Simulation summary

Task: estimate the hybrid DFT (HSE06) result for a C dangling bond (backed by three Si, a C adatom over a second-layer C) with P in place of the C near the interface of SiO2 on the polar faces of 4H-SiC (0.4 Å into the amorphous SiO2 from interface 1, the Si face, (0001), of 4H-SiC against SiO2) (remark: one site in one model).
Answer: net spin moment, q = 0 0.00 μ_B, nearest-neighbour distance of the P atom (P–Si), q = 0 2.349 angstrom and IAO atomic charge of P for the defect in charge state 0 -0.22 e

Task: estimate the hybrid DFT (HSE06) result for interstitial H near the interface of pseudomorphic Si on Si0.75Ge0.25(001) (6.8 Å into the Si from interface 1, bonded to 2 Si at charge +1, bonded to 1 Si at charge -1) (remark: one site in one model; its depth differs with its charge).
Answer: net spin moment, q = +1 0.00 μ_B, nearest-neighbour distance of the H atom (H–Si), q = +1 1.590 angstrom and IAO atomic charge of H for the defect in charge state +1 -0.14 e

Task: estimate the RPBE-D3(0) on r2SCAN+rVV10 geometries result for one Br atom on free-standing graphene with a divacancy (where it lands) (remark: the spin state depends on the k-mesh).
Answer: total spin moment M_s 0.00 μ_B

Task: estimate the hybrid DFT (HSE06) result for a Ga vacancy near the interface of Si3N4 on the polar faces of Al0.25Ga0.75N (5.8 Å into the Al0.25Ga0.75N from interface 1, the metal face, (0001), of Al0.25Ga0.75N against Si3N4, at a site bonded to 4 N) (remark: one site in one model).
Answer: net spin moment, q = -2 1 μ_B, shortest N-N distance across the vacancy in charge state -2 3.46 angstrom and largest atomic Hirshfeld spin population, on N, charge state -2 0.74 μ_B

Q: What does hybrid DFT (HSE06) give for As on Ga's site near the interface of Al2O3 on cation-terminated In0.5Ga0.5As(001) (0.6 Å into the In0.5Ga0.5As from interface 1, the upper cation-terminated (001) face of In0.5Ga0.5As against Al2O3, at a site bonded to 2 As + 2 O) (remark: one site in one model)?
A: The net spin moment, q = -1 is 1 μ_B, the nearest-neighbour distance of the As atom (As–O), q = -1 is 1.862 angstrom, the IAO atomic charge of As for the defect in charge state -1 is 0.49 e and the largest atomic Hirshfeld spin population, on As, charge state -1 is 0.50 μ_B.

Task: estimate the hybrid DFT (HSE06) result for an O vacancy near the interface of GeO2 on Ge(111) (3.6 Å into the amorphous GeO2 from interface 1, at a site bonded to 2 Ge) (remark: one site in one model).
Answer: net spin moment, q = -2 0.00 μ_B and shortest Ge-Ge distance across the vacancy in charge state -2 4.46 angstrom

Q: What does hybrid DFT (HSE06) give for zinc on the hafnium site near the interface of a-HfO2 on a-InGa3Zn2O8 (0.1 Å into the amorphous InGa3Zn2O8 from interface 1, at a site bonded to 6 O) (remark: one site in one model; its depth differs with its charge)?
A: The net spin moment, q = -2 is 0.00 μ_B, the nearest-neighbour distance of the Zn atom (Zn–O), q = -2 is 1.816 angstrom and the IAO atomic charge of Zn for the defect in charge state -2 is 1.48 e.

Task: estimate the hybrid DFT (HSE06) result for Fe on Ga's site near the interface of amorphous Al2O3 on amorphous InGa3Zn2O8 (0.4 Å into the amorphous InGa3Zn2O8 from interface 1, at a site bonded to 4 O) (remark: one site in one model).
Answer: net spin moment, q = 0 5 μ_B, nearest-neighbour distance of the Fe atom (Fe–O), q = 0 1.837 angstrom, IAO atomic charge of Fe for the defect in charge state 0 1.79 e and largest atomic Hirshfeld spin population, on Fe, charge state 0 4.18 μ_B

Q: What does hybrid DFT (HSE06) give for P replacing one Si atom near the interface of the Si4O5N2/Si(001) stack after H addition (7.7 Å into the Si from interface 1) (remark: one site in one model; its depth differs with its charge)?
A: The net spin moment, q = +1 is 1 μ_B and the largest atomic Hirshfeld spin population, on Si, charge state +1 is 0.23 μ_B.

Q: What does hybrid DFT (HSE06) give for adsorbed Al atom (Al_ad) on free-standing monolayer 1T-SnS2 (remark: the same atoms are lower as another defect; a carrier spreads over the cell; such sites, shapes and spins missed their lab check)?
A: The total spin magnetization for charge state 0 is 1 μ_B, the separation between the Al atom and its closest neighbour, S, for q = 0 is 2.25 angstrom and the Bader charge on Al (q = 0) is 2.24 e.

Q: What does rev-vdW-DF2 on r2SCAN+rVV10 geometries give for one N atom on free-standing graphene with a six-atom hole (one ring) whose 6 rim atoms are replaced by O (at the transition state for passing through) (remark: bonds of the sheet break open; the spin state depends on the k-mesh)?
A: The total spin moment M_s is 0.00 μ_B.

Task: estimate the hybrid DFT (HSE06) result for a Ge DB backed by three Ge atoms near the Ge(001)/SiO2 interface (0.7 Å into the Ge from interface 1) (remark: one site in one model).
Answer: net spin moment, q = 0 1 μ_B, shortest bond distance from the Ge atom, to a neighboring Ge, charge state 0 2.457 angstrom, IAO atomic charge of Ge for the defect in charge state 0 0.05 e and largest atomic Hirshfeld spin population, on Ge, charge state 0 0.51 μ_B

Q: What does hybrid DFT (HSE06) give for adsorbed Co atom (Co_ad) on free-standing monolayer 1T-HfS2 (remark: such sites, shapes and spins missed their lab check)?
A: The total spin magnetization for charge state +2 is 3 μ_B, the separation between the Co atom and its closest neighbour, S, for q = +2 is 2.27 angstrom, the elevation of the cobalt atom above the sheet's outer plane of atoms with charge +2 is 0.99 angstrom, the Bader charge on Co (q = +2) is 1.07 e, the total spin magnetization for charge state +1 is 2 μ_B and the separation between the Co atom and its closest neighbour, S, for q = +1 is 2.26 angstrom.

Task: estimate the hybrid DFT (HSE06) result for an H-decorated O vacancy near the Al2O3 interface on the As-terminated GaAs(001) surface (1.8 Å into the amorphous Al2O3 from interface 1, the upper As-terminated (001) face of GaAs against Al2O3) (remark: one site in one model).
Answer: net spin moment, q = +1 0.00 μ_B, nearest-neighbour distance of the H atom (H–Al), q = +1 1.655 angstrom and IAO atomic charge of H for the defect in charge state +1 -0.24 e

Q: What does hybrid DFT (HSE06) give for an O vacancy with added NH near the interface of orthorhombic Hf0.5Zr0.5O2(100) on amorphous SiO2 (0.3 Å into the orthorhombic Hf0.5Zr0.5O2 from interface 1) (remark: one site in one model; the passivant doesn't stay bonded at the defect; its depth differs with its charge)?
A: The net spin moment, q = +5 is 1 μ_B and the largest atomic Hirshfeld spin population, on N, charge state +5 is 0.48 μ_B.

Q: What does hybrid DFT (HSE06) give for a Ge vacancy near the interface of SiO2 on Si0.75Ge0.25(110) strained to Si (2.8 Å into the Si0.75Ge0.25 from interface 1, at a site bonded to 4 Si) (remark: one site in one model)?
A: The net spin moment, q = 0 is 0.00 μ_B and the shortest Si-Si distance across the vacancy in charge state 0 is 2.53 angstrom.

Q: What does hybrid DFT (HSE06) give for B on Si's site with added H near the interface of SiO2 on Si(001) (model 3) (7.7 Å into the Si from interface 1) (remark: one site in one model)?
A: The net spin moment, q = 0 is 0.00 μ_B.

Task: estimate the hybrid DFT (HSE06) result for a near-interface O vacancy with 2 N substituting for 2 adjacent O in model 2 of a-SiO2 on a-InGaZnO4 (1.3 Å into the amorphous InGaZnO4 from interface 2) (remark: one site in one model; the defect moves or rebonds away from this site; a broken-symmetry spin state).
Answer: net spin moment, q = +4 0.00 μ_B and largest atomic Hirshfeld spin population, on N, charge state +4 0.54 μ_B

Task: estimate the hybrid DFT (HSE06) result for interstitial H near the interfaces of the HfO2/SiO2/Si(110) structure (0.1 Å into the Si from interface 1, the upper (110) face of Si against SiO2, bonded to 1 O at charge +1, bonded to 1 Si at charge -1) (remark: one site in one model; its depth differs with its charge).
Answer: net spin moment, q = +1 0.00 μ_B, nearest-neighbour distance of the H atom (H–O), q = +1 0.968 angstrom and IAO atomic charge of H for the defect in charge state +1 0.44 e

Task: estimate the hybrid DFT (HSE06) result for a single Ge vacancy in the near-interface region of Al2O3 on (001)-oriented Ge (0.6 Å into the Ge from interface 1, the upper (001) face of Ge against Al2O3, at a site bonded to 2 Ge + 2 O) (remark: one site in one model; its rebonding leaves an atom further out short of a bond).
Answer: net spin moment, q = 0 0.00 μ_B and shortest Ge-Ge distance across the vacancy in charge state 0 2.81 angstrom

Task: estimate the hybrid DFT (HSE06) result for an N vacancy with added 2 H near the interface of Al2O3 on GaN(0001) (1.5 Å into the GaN from interface 1, the Ga face, (0001), of GaN against Al2O3) (remark: one site in one model).
Answer: net spin moment, q = +2 1 μ_B and largest atomic Hirshfeld spin population, on Ga, charge state +2 0.27 μ_B

Task: estimate the HSE06+D3(BJ) result for a near-interface V_W in a-Al2O3/1L WSe2 (3.2 Å into the monolayer WSe2 from interface 2, at a site bonded to 6 Se) (remark: one site in one model; the carrier is trapped on other atoms nearby).
Answer: net spin moment, q = -2 2 μ_B, shortest Se-Se distance across the vacancy in charge state -2 3.21 angstrom and largest atomic Hirshfeld spin population, on W, charge state -2 0.42 μ_B

Q: What does hybrid DFT (HSE06) give for Ni interstitial within a freestanding 1T-PtSe2 monolayer (remark: the spin is unsure; such sites, shapes and spins missed their lab check)?
A: The total spin magnetization for charge state +1 is 3 μ_B.

Task: estimate the hybrid DFT (HSE06) result for W substituting for Ga, with H added, near the a-HfO2/a-InGaZnO4 interface (1.4 Å into the amorphous InGaZnO4 from interface 1) (remark: one site in one model).
Answer: net spin moment, q = +3 1 μ_B and largest atomic Hirshfeld spin population, on In, charge state +3 0.23 μ_B

Q: What does HSE06+D3(BJ) give for a near-interface V_O–F complex for a-Al2O3 on SnO(001) (1.1 Å into the amorphous Al2O3 from interface 1) (remark: one site in one model)?
A: The net spin moment, q = -1 is 0.00 μ_B, the nearest-neighbour distance of the F atom (F–Al), q = -1 is 1.811 angstrom and the IAO atomic charge of F for the defect in charge state -1 is -0.50 e.

Task: estimate the hybrid DFT (HSE06) result for interstitial O near the interface of orthorhombic HfO2(100) on amorphous SiO2 (1.2 Å into the amorphous SiO2 from interface 1, bonded to 2 O at charge +2, bonded to 1 Hf + 1 Si at charge -2) (remark: one site in one model; the defect moves or rebonds away from this site; its depth differs with its charge).
Answer: net spin moment, q = +2 0.00 μ_B, shortest bond distance from the O atom, to a neighboring O, charge state +2 1.398 angstrom and IAO atomic charge of O for the defect in charge state +2 0.01 e

Task: estimate the hybrid DFT (HSE06) result for an O vacancy with 2 N in place of 2 O beside it near the interface of orthorhombic Hf0.5Zr0.5O2(100) on amorphous Al2O3 (0.0 Å into the amorphous Al2O3 from interface 1) (remark: one site in one model; involves a charge at which two N have bonded as N2 or its anion).
Answer: net spin moment, q = +3 1 μ_B and largest atomic Hirshfeld spin population, on N, charge state +3 0.46 μ_B

Task: estimate the hybrid DFT (HSE06) result for an O vacancy near the interface of monoclinic ZrO2(001) on amorphous SiO2 (5.9 Å into the monoclinic ZrO2 from interface 2, at a site bonded to 3 Zr) (remark: one site in one model).
Answer: net spin moment, q = -1 1 μ_B, shortest Zr-Zr distance across the vacancy in charge state -1 3.20 angstrom and largest atomic Hirshfeld spin population, on Zr, charge state -1 0.37 μ_B

Task: estimate the HSE06-D3(BJ) on r2SCAN+rVV10 geometries result for one P atom on a free-standing trigonal-prismatic (1H) WSe2 monolayer with one missing Se in each face at the closest possible spacing (where it lands).
Answer: total spin moment M_s 1 μ_B and theoretical HOMO–LUMO gap at the Γ point in a periodic sheet of 79 atoms 1.13 eV

Q: What does hybrid DFT (HSE06) give for interstitial O near the interface of amorphous ZrO2 on amorphous Al2O3 (0.2 Å into the amorphous Al2O3 from interface 2, bonded to 1 Al + 1 O + 2 Zr at charge 0, bonded to 1 Al + 2 Zr at charge -2) (remark: one site in one model)?
A: The net spin moment, q = -2 is 0.00 μ_B, the nearest-neighbour distance of the O atom (O–Al), q = -2 is 1.928 angstrom and the IAO atomic charge of O for the defect in charge state -2 is -0.79 e.

Q: What does hybrid DFT (HSE06) give for Hf substituting for Si near the interface between HfO2 and Si(001) (0.4 Å into the amorphous HfO2 from interface 2, the lower (001) face of Si against HfO2, at a site bonded to 2 O + 2 Si) (remark: one site in one model)?
A: The net spin moment, q = +1 is 1 μ_B, the nearest-neighbour distance of the Hf atom (Hf–O), q = +1 is 1.836 angstrom, the IAO atomic charge of Hf for the defect in charge state +1 is 1.40 e and the largest atomic Hirshfeld spin population, on Si, charge state +1 is 0.41 μ_B.

Task: estimate the hybrid DFT (HSE06) result for silicon ad-atom on a free-standing InSe sheet one layer thick (remark: the same atoms are lower as another defect; such sites, shapes and spins missed their lab check).
Answer: total spin magnetization for charge state +2 0.0 μ_B, separation between the Si atom and its closest neighbour, Se, for q = +2 2.54 angstrom, elevation of the silicon atom above the sheet's outer plane of atoms with charge +2 1.34 angstrom, Bader charge on Si (q = +2) 0.98 e, total spin magnetization for charge state +1 1 μ_B and separation between the Si atom and its closest neighbour, Se, for q = +1 2.52 angstrom